First-principles data

1. Si vacancy with 2 N in place of 2 C beside it near the interface of nitrided SiO2 on the polar faces of 4H-SiC, 3.2 Å into the 4H-SiC from interface 1, the Si face, (0001), of 4H-SiC against nitrided SiO2: HISS (remark: one site in one model; a broken-symmetry spin state; the same calculation in HSE06 missed its lab check) E<sub>t</sub> − E<sub>v</sub> (0/-1), 4H-SiC 1.96 eV